Calculated properties

Fe2Co (I4/mmm), at 4 GPa
functional: HSE
density of states N(E) averaged over approximately EF ± 0.2 eV: 0.258 states/eV per atom
spin polarization ratio near the Fermi energy: -12.31 %
largest local magnetic moment (spin contribution): 3.177 Bohr magnetons